Within LAK on r2SCAN geometries, Zr-doped GaN (P63mc, 6.25% of Ga sites substituted, 2.7×10²¹ cm⁻³) (without spin-orbit coupling, periodic arrangement of neutral dopant atoms, undoped bulk r2SCAN cell dimensions) (remark: not checked against measurements; dopant states pin the Fermi level, so the carrier count is an estimate) is found to have an average energy of the third-lowest majority-spin Zr-d-derived state in the conduction band, referenced to the valence band maximum of 5.01 eV, a bottom of the third-lowest majority-spin Zr d level in the conduction band (above the valence band edge) of 4.16 eV, a top of the third-lowest majority-spin Zr d level in the conduction band (above the valence band edge) of 5.89 eV, a filling of the third-lowest conduction-band Zr d level (majority spin) of 2 % and a share on Zr of the third-lowest majority-spin Zr d level in the conduction band of 47 %.